Calculated properties

Within hybrid DFT (HSE06), SrPbLa₂CoTe₂O₁₂ (R3, no. 146) is found to have a hole conductivity effective mass (directional harmonic mean) of 4.618 m_e.